Computed values

crystal  case  theory  remark  result
reaction Rh(acac)3* + H* → Rh(acac)2* + Hacac* on Al/Rh-terminated RhAl(110)  Hacac: acetylacetone (enol), acac: acetylacetonate  RPBE//rev-vdW-DF2  this method puts whole depositions too far uphill  energy of reaction with all species adsorbed separately -0.21 eV
clean W(110) surface  reaction LaCp3 → C15H14La* + H* (by C-H scission; LaCp3 = tris(cyclopentadienyl)lanthanum), 1.13 nm² supercell  r²SCAN+rVV10  not checked against measurements  reaction energy from the separated reactants to the adsorbed products, with the surface annealed -4.76 eV
a-SiO2 (4.1 OH/nm²)  reaction [C5H13O2Si]* + Ru(tmm)(CO)3 → [C5H13O2Si]Ru(tmm)(CO)2* + CO (Ru(tmm)(CO)3 = tricarbonyl(trimethylenemethane)ruthenium) at a full inhibitor layer of trimethoxy(propyl)silane (bound by Si(nPr)(OMe)3 + H* → SiC5H13O2* + CH4O; 2.8 per nm²), 1.45 nm² supercell  HSE06-D3(BJ)//r²SCAN+rVV10  not checked against measurements; one patch of a glass that a learned potential made; the separated products may be too high; the slab has a lower form  ΔE_rxn (separated reactants → separated products) 1.36 eV
hydroxylated wurtzite ZnO(0001) (5.6 bridging OH nm⁻²)  reaction O-H* + SiH2Cl2 → O-SiH2Cl* + HCl (first ligand exchange), 1.08 nm² surface cell  RPBE//r²SCAN+rVV10  not checked against measurements; the polar slab has an unscreened field  reaction energy ΔE, separated reactants → separated products, at the most favorable site found -0.17 eV
the reaction MoH2(EtCp)2* + O* → MoH2(EtCp)* + cyclo[C(CH2CH3)(O)CHCHCHCH]* on Mo(110)  -  RPBE//rev-vdW-DF2  this method puts whole depositions too far uphill  energy of reaction with all species adsorbed separately 0.90 eV
m-ZrO2(-111) hydroxylated with 4.5 bridging OH nm⁻²  reaction O-[C3H9Si]* + MoO2Cl2 → O-MoO2Cl* + [C3H9Si]Cl at a full inhibitor layer of (dimethylamino)trimethylsilane (bound by SiMe3(NMe2) + H* → SiC3H9* + C2H7N; 3.0 per nm²), 1.33 nm² supercell  ωB97M-V//r²SCAN+rVV10  not checked against measurements  reaction energy from the separated reactants to the adsorbed products -1.07 eV; ΔE_rxn (separated reactants → separated products) -0.72 eV
ScCp2Cl dechlorination (ScCp2Cl* + AlCl3* → ScCp2* + AlCl4*) over Al/Sc-terminated Al3Sc(111)  -  r²SCAN+rVV10//rev-vdW-DF2  this method puts whole depositions too far uphill  energy of reaction with all species adsorbed separately 0.66 eV
pristine TiN(100)  reaction EtOH → C2H5O* + H* (by C-H scission, on the surface's metal atoms; EtOH = ethanol), 1.16 nm² supercell  r²SCAN+rVV10  not checked against measurements  reaction energy from the separated reactants to the adsorbed products -0.38 eV
reaction Mo(N(CH3)2)3(NH)* → Mo(N(CH3)2)3N* + H* on Mo/N-terminated β-Mo2N(001)  -  rev-vdW-DF2  this method puts whole depositions too far uphill  energy of reaction with all species adsorbed separately -0.19 eV
the reaction CNC(CH3)NC* → CNC(CH2)NC* + H* on Co(0001)  -  r²SCAN+rVV10//rev-vdW-DF2  not checked against measurements  energy of reaction with all species adsorbed separately 0.60 eV
reaction CoH(tmeda)Cl* + H* → Co(tmeda)Cl* + H2* on Al/Co-terminated CoAl(110)  tmeda: tetramethylethylenediamine  RPBE//rev-vdW-DF2  this method puts whole depositions too far uphill; the program warned about an electronic state  energy of reaction with all species adsorbed separately 1.22 eV
the reaction CH3NCH2* → CH3NCH* + H* on Si-terminated TiSi(210) (axes b < c < a)  -  RPBE//rev-vdW-DF2  not checked against measurements  energy of reaction with all species adsorbed separately 0.33 eV
breakdown of CCHC(C)O already adsorbed on ruthenium (10-15) into CCHCO* and adsorbed C  -  rev-vdW-DF2  not checked against measurements  energy of reaction with all species adsorbed separately 0.18 eV
CH3N(CH)CH2* dissociation into CH3NCH* and CH2* on Cu(111)  -  r²SCAN+rVV10//rev-vdW-DF2  not checked against measurements  energy of reaction with all species adsorbed separately 0.32 eV
a-Al2O3 (7.2 OH/nm²)  reaction O-[C4H12NSi]* + MoO2Br2 → O-MoOBr2(O[C4H12NSi])* at a full inhibitor layer of bis(dimethylamino)dimethylsilane (bound by SiMe2(NMe2)2 + H* → SiC4H12N* + C2H7N; 1.8 per nm²), less one molecule per cell,, 1.11 nm² supercell  HSE06-D3(BJ)//r²SCAN+rVV10  not checked against measurements; one patch of a glass that a learned potential made; other bonds change too; the slab has a lower form  reaction energy from the separated reactants to the adsorbed products -1.17 eV
clean (001) surface of C54-TiSi2  reaction Hf(OiPr)4 → C12H27HfO4* + H* (by C-H scission; Hf(OiPr)4 = tetraisopropoxohafnium), 1.57 nm² supercell  optB88-vdW//r²SCAN+rVV10  not checked against measurements; the slab has a lower form  reaction energy from the separated reactants to the adsorbed products -3.20 eV